Calculated properties

CuInSSe (R3m) | DFT (PBE) | volume 23 Å³/atom
Sc4SbAs3Se8Te4 (R3m) | PET-OMAD-S+D3(BJ) (machine-learned potential) | volume 23 Å³/atom
Sn2Si3Ge5 (Imm2) | PET-OMAD-S (machine-learned potential) | volume 24 Å³/atom
Bi4InGaSb2Te12 (Pm) | PBE+D3(BJ) | volume 32 Å³/atom